Q: What does DD-PBE0 on HSE06 geometries give for O-site N in θ-Al2O3 (C2/m, #12) (charge +2, spin 1/2, on the O site with 3 Al at a mean 1.83 Å, about C1 symmetry, nucleus: Al with 3 O at 1.72 to 1.75 Å and 1 N at 1.91 Å, 1.91 Å from the atom with the most spin) (remark: the isotropic part lacks core polarization)?
A: The a_iso(²⁷Al) is -25.6 MHz and the ²⁷Al anisotropic hyperfine constant b (A∥ = a + 2b) is 1.38 MHz.